Calculated properties

At the DFT-r2SCAN level, V_O near the a-HfO2/a-Al2O3 interface (3.0 Å into the amorphous HfO2 from interface 2, at a site bonded to 2 Hf) (remark: one site in one model; shallow levels aren't counted; a lower structure may be missing) shows a lowest-formation-energy charge state with the Fermi level at the valence band edge of amorphous HfO2 of 2 e and a stable charge q with the Fermi energy at the amorphous HfO2 conduction-band edge of 0.00 e.
At the r2SCAN+rVV10 level, the band of the bend of SiH bonded to three Si (2 modes per cell) at the reacting site before the step Si-H* + Si(nPr)(OMe)3 → Si-Si(nPr)(OMe)2* + MeOH on Si(100)-(2×1):H with one H bonded to each Si of every dimer (1.2 nm² cell) shows a lowest harmonic normal-mode frequency within the band of 613 cm⁻¹ and a highest harmonic normal-mode frequency within the band of 621 cm⁻¹.
According to DFT-HSE06, H_i–H_i in rutile TiO2 (charge +1, spin 1/2, about C1 symmetry, nucleus: Ti with 6 O at 1.87 to 2.03 Å, 2.87 Å from the atom with the most spin) (remark: not checked against measurements; this charge is never the stable one) has a nuclear quadrupole coupling constant C_Q of ⁴⁷Ti of 16.6 MHz and an EFG asymmetry (V_xx − V_yy)/V_zz of 0.23.
According to HSE06-D3(BJ)//r2SCAN+rVV10, the etch step (*O)SiF3 + MeOH(g) → *OH + SiF3(OCH3)(g) (MeOH breaking the last Si-O back bond; once the site has reacted with 1 HF) on α-quartz SiO2(0001) with 9.7 geminal silanols per nm² (1.44 nm² cell) has a theoretical E_gap (thin slab, incl. surface states, before reaction) of 7.45 eV, a vacuum-referenced highest occupied eigenvalue of the slab prior to the step of -9.12 eV, an E_LUMO − E_vac of the slab before reaction of -1.67 eV, a theoretical thin-slab band gap including surface states at the transition state of 7.38 eV, a theoretical gap between the highest occupied and lowest unoccupied levels of the thin slab, surface states included, after the step and loss of any gaseous product of 7.30 eV and an E_HOMO of the reacted slab (E_vac = 0, any gas product removed) of -8.53 eV.
At the scalar-relativistic r2SCAN level, a pair of neutral K and Ru atoms in vacuum (lowest electronic state found, the interaction energy over the bare nuclei's repulsion) (remark: not checked against measurements) shows a φ(r = 2 Å) of 0.000127, a φ(r = 2.2 Å) of 7.91e-06, a φ(r = 2.4 Å) of -8.7e-05 and a φ(r = 2.6 Å) of -0.000180.
According to DFT-r2SCAN, Lu-substituted wurtzite AlN (16.7% cation-site substitution) ((0001) film at +1% biaxial strain, one quasi-random Al40Lu8N48 cell, single domain) (remark: the same calculation in r2SCAN+rVV10 missed its lab check) has a piezoelectric charge constant d33,f of a clamped film, perpendicular to the film plane of 7.56 pm/V.
At the DFT-PBEsol level, AlN (wurtzite), Si content 6.25% of cation sites, compensating cation vacancies 2.08% of cation sites (stress-free, one quasi-random Al44Si3N48 cell) shows a clamped static relative permittivity perpendicular to the c axis of 8.45 and a clamped static relative permittivity along the c axis of 10.00.
At the scalar-relativistic r2SCAN level, a pair of neutral Ar and Rh atoms in vacuum (lowest electronic state found) shows a relative energy E_rel of the second-lowest vs. the lowest electronic configuration found at 2.4 Å of 0.02 eV, a relative energy E_rel of the second-lowest vs. the lowest electronic configuration found at 2.6 Å of 0.12 eV, a relative energy E_rel of the second-lowest vs. the lowest electronic configuration found at 2.8 Å of 0.08 eV and a relative energy E_rel of the second-lowest vs. the lowest electronic configuration found at 3 Å of 0.05 eV.
At the rev-vdW-DF2 level, N2(a) → 2 N(a) over Cu(111) (remark: not checked against measurements) shows an energy change of the surface reaction, each species adsorbed on its own of 2.64 eV.
At the DFT-r2SCAN level, an In atom (bonded to 6 O; 1.90 Å from the defect) at an O vacancy (charge +2; the missing O was bonded to 3 In; nearest metals In at 1.9 Å, In at 2.3 Å, In at 2.3 Å, Ga at 3.0 Å and Ga at 3.5 Å) in a-InGaZnO4 (cooling rate 3 K/ps) (remark: such values missed their lab check, which had only other elements; a learned potential made the glass) shows a C_Q (e²qQ/h) of ¹¹⁵In of 157 MHz and an electric-field-gradient (EFG) asymmetry η of 0.47.
According to ωB97M(2)//PBE0-D3(BJ), the gas-phase reaction Sr(hfac)2 + H2O → Sr(OH)(hfac) + Hhfac (hfac: hexafluoroacetylacetonato) (remark: not checked against measurements) has a heat of reaction at 298 K (ΔH, negative if exothermic) of 150.8 kJ/mol.
According to r2SCAN+rVV10, tetragonal (P42/nmc) Hf0.5Zr0.5O2 with La on 6.25% of the cation sites and compensating vacancies on 1.56% of the O sites (clamped to the polar phase's (111) plane at +1% biaxial strain, in its own lowest orientation, one quasi-random Hf15Zr15La2O63 cell) (remark: this method missed its lab check; the tetragonal cell is distorted, and is tetragonal only on average) has an energy referenced to the polar Pca21 film of 13.6 meV per formula unit.